{"compound": "tellurium", "space_group": "Cmmm", "method": "HSE06", "calculated band gap including spin-orbit coupling [eV]": 0.00, "lab value": "Te (trigonal): band gap = 0.33 eV (300 K, direct)"}
{"compound": "ScNiRhPt", "space_group": "Pmmm", "method": "r2SCAN", "calculated band gap including spin-orbit coupling [eV]": 0.00}
{"compound": "YPtAuZn", "space_group": "R3m", "method": "r2SCAN", "calculated band gap including spin-orbit coupling [eV]": 0.00}
{"compound": "HfIr5Al4", "space_group": "P4/mmm", "method": "r2SCAN", "calculated band gap including spin-orbit coupling [eV]": 0.00}
{"compound": "Ru2IrGa4", "space_group": "I4/mmm", "method": "r2SCAN", "calculated band gap including spin-orbit coupling [eV]": 0.00}
{"compound": "La3Pt8Al", "space_group": "R3m", "method": "r2SCAN", "calculated band gap including spin-orbit coupling [eV]": 0.00}
{"compound": "Sr3La3YTe8", "space_group": "R-3m", "method": "HSE06", "calculated band gap including spin-orbit coupling [eV]": 0.00}
{"compound": "ordered MoTe0.5Se0.5S", "space_group": "P3m1", "method": "HSE06", "calculated band gap including spin-orbit coupling [eV]": 0.00}
{"compound": "Hf4NiCuAs2", "space_group": "Pm", "method": "r2SCAN", "calculated band gap including spin-orbit coupling [eV]": 0.00}
{"compound": "Mg3Ni4Sn2", "space_group": "P-3m1", "method": "r2SCAN", "calculated band gap including spin-orbit coupling [eV]": 0.00}
{"compound": "Na2NpHfS4", "space_group": "P2/m", "method": "r2SCAN", "calculated band gap including spin-orbit coupling [eV]": 0.00}
{"compound": "NiCu2Au8", "space_group": "C2/m", "method": "r2SCAN", "calculated band gap including spin-orbit coupling [eV]": 0.00}